Calculations on CH$_{2}$C(C)CHC adsorbed on Ru(0001) with an O precoverage of 9.8 nm⁻² (simulation cell of 1.02 nm² in the surface plane) with optB88-vdW//rev-vdW-DF2 (remark: the same calculation in rev-vdW-DF2 missed its lab check on clean surfaces; the layer rearranges into a higher form than its reference, and a lower one may exist) yield a formation energy relative to CH$_{4}$(g) and H$_{2}$(g) of 6.47 eV and an adsorption energy penalty vs. the clean surface (positive = weaker binding) of 1.98 eV.